Within TPSS, BaSrIrNiO6 (F-43m) (remark: doubtful: it includes the strain energy of another functional's geometry) is found to have a ΔH_mix relative to Ba2IrNiO6 (Fm-3m) and Sr2IrNiO6 (Fm-3m) of 4.370 meV atom⁻¹.